DFT results

| compound | space group | case | method | remark | result |
|---|---|---|---|---|---|
| Ca3 Pt2 (001) surface | P4/mbm | - | r2SCAN | - | work function 2.60 eV |
| CaLa2SnO6 | R-3 | - | r2SCAN | - | net spin moment 0.00 μB per atom |
| B2 K1 Na1 O10 Te2 | Pna2$_1$ | - | DD-r2SCANH with spin-orbit coupling | - | computed VBM–CBM gap 6.15 eV |
| Mn1 Na7 O48 Pr16 Ru7 Si1 | P$\bar{1}$ | - | r2SCAN+U | - | formation enthalpy -2.64 eV per atom |
| ErCd2 | P6/mmm | - | r2SCAN | - | B$_0$ 65 GPa |
| cuprous nitrate (01$\bar{1}$5) surface | R$\bar{3}$c | - | r2SCAN | perhaps lowered by a distortion | specific surface energy 0.42 J/m^2 |
| scheelite-type zirconium orthogermanate | - | neutral V$_{\mathrm{O}}$ | r2SCAN with the RPA's correction | - | V_O formation energy (RPA-corrected) 4.52 eV |
| UNi5 | F-43m | - | r2SCAN | - | atomic volume 12.6 A^3/atom |